Formula & System & Method & Remark & Result \\
\hline
reaction Rh(CH2CHCHCH2)(Cp)* → Rh(cyclo[CCHCHCHCH])(CH2CHCHCH2)* + H* on Rh(100) & - & harmonic transition-state theory on r2SCAN+rVV10//rev-vdW-DF2 & the same calculation in rev-vdW-DF2 missed its lab check on barriers; an adsorbate's ring lies on the surface, and has nearly left its metal; it probably has a faster way to split & log10 of the rate constant of the forward reaction in s⁻¹ at 200 °C 9.1; log10 of the rate constant of the forward reaction in s⁻¹ at 300 °C 9.8; log10 of the rate constant of the forward reaction in s⁻¹ at 400 °C 10.2; log10(k_rev/s⁻¹) at 300 °C, per site at unit coverages 2.8 \\
the reaction Ru(acac)2(CO)2* → Ru(acac)2(CO)* + CO* on Ru(0001) precovered with 5.7 CO per nm² & 1.59 nm² cell, acac: acetylacetonate & harmonic transition-state theory on r2SCAN+rVV10//rev-vdW-DF2 & the same calculation in rev-vdW-DF2 missed its lab check on clean surfaces' barriers; may be too fast, as any rise to the separated fragments isn't counted & log10 of the rate constant of the forward reaction in s⁻¹ at 200 °C 10.4; log10 of the rate constant of the forward reaction in s⁻¹ at 300 °C 11.0; log10 of the rate constant of the forward reaction in s⁻¹ at 400 °C 11.3 \\
reaction Ir(EtCp)(cod)* → Ir(EtCp)* + cod* on Ir(111) precovered with 5.6 CO per nm² & 1.61 nm² cell, cod: 1,5-cyclooctadiene & harmonic transition-state theory on rev-vdW-DF2 & this method missed its lab check on clean surfaces' barriers; the barrier may be too high, as the path starts above the reactants' lowest state; DFT didn't follow the whole path; may be too fast, as any rise to the separated fragments isn't counted & log10 of the rate constant of the forward reaction in s⁻¹ at 200 °C -9.5; log10 of the rate constant of the forward reaction in s⁻¹ at 300 °C -5.6; log10 of the rate constant of the forward reaction in s⁻¹ at 400 °C -2.9; log10 γ (reaction probability per gas-phase collision with the surface, no blocking by the layer, 300 °C) -12.0 \\
reaction Ru(dmbd)(CO)3* → Ru(dmbd)(CO)2* + CO* on Al-terminated RuAl(100) precovered with 16.1 H per nm² & 1.61 nm² cell, dmbd: 2,3-dimethylbutadiene & harmonic transition-state theory on optB88-vdW//rev-vdW-DF2 & the same calculation in rev-vdW-DF2 missed its lab check on clean surfaces' barriers; the barrier may be too high, as the path starts above the reactants' lowest state; the saddle has no imaginary mode on a rigid slab; may be too fast, as any rise to the separated fragments isn't counted & log10 of the rate constant of the forward reaction in s⁻¹ at 200 °C 3.2; log10 of the rate constant of the forward reaction in s⁻¹ at 300 °C 4.8; log10 of the rate constant of the forward reaction in s⁻¹ at 400 °C 6.0; log10 γ (reaction probability per gas-phase collision with the surface, no blocking by the layer, 300 °C) 0.0 \\
reaction Al(CH3CH(CH2)CH3)(hfac)* → Al(hfac)* + CH3CH(CH2)CH3* on Al/Cu-terminated θ-CuAl2(101) & hfac: hexafluoroacetylacetonate & harmonic transition-state theory on RPBE//rev-vdW-DF2 & - & log10 of the rate constant of the forward reaction in s⁻¹ at 200 °C 3.5; log10 of the rate constant of the forward reaction in s⁻¹ at 300 °C 5.1; log10 of the rate constant of the forward reaction in s⁻¹ at 400 °C 6.3; log10(k_rev/s⁻¹) at 300 °C, per site at unit coverages 7.2 \\
reaction Mo((CH3)3CN)2(N(CH3)2)2* → Mo((CH3)3CN)2(CH3NCH2)(N(CH3)2)* + H* on Mo(321) precovered with 3.0 N(CH3)2 per nm² & cell cross-section 1.67 nm^2 & harmonic transition-state theory on rev-vdW-DF2 & this method missed its lab check on clean surfaces' barriers; the program warned about an electronic state; an adsorbed state may be short-lived; may be too fast, as any rise to the separated fragments isn't counted; further bonds break past the saddle & log10 of the rate constant of the forward reaction in s⁻¹ at 200 °C -2.1; log10 of the rate constant of the forward reaction in s⁻¹ at 300 °C -0.7; log10 of the rate constant of the forward reaction in s⁻¹ at 400 °C 0.3 \\
dissociation of adsorbed Ta(CH3)NCl2 into adsorbed Ta(CH3)Cl2 and adsorbed N on the N-terminated (10-11) surface of ε-TaN & - & harmonic transition-state theory on r2SCAN+rVV10//rev-vdW-DF2 & the same calculation in rev-vdW-DF2 missed its lab check on barriers; the saddle has no imaginary mode on a rigid slab & log10 of the rate constant of the forward reaction in s⁻¹ at 200 °C -1.8; log10 of the rate constant of the forward reaction in s⁻¹ at 300 °C 0.5; log10 of the rate constant of the forward reaction in s⁻¹ at 400 °C 2.2; log10(k_rev/s⁻¹) at 300 °C, per site at unit coverages 7.4 \\
the reaction SiH3N(C(CH3)(NCH(CH3)2))(CH(CH3)2)* → SiH2N(C(CH3)(NCH(CH3)2))(CH(CH3)2)* + H* on Co/Si-terminated CoSi(100) & - & harmonic transition-state theory on optB88-vdW//rev-vdW-DF2 & the same calculation in rev-vdW-DF2 missed its lab check on barriers; a lower, chelated state may have been missed; it probably has a faster way to split & log10 of the rate constant of the forward reaction in s⁻¹ at 200 °C 8.6; log10 of the rate constant of the forward reaction in s⁻¹ at 300 °C 9.5; log10 of the rate constant of the forward reaction in s⁻¹ at 400 °C 10.1 \\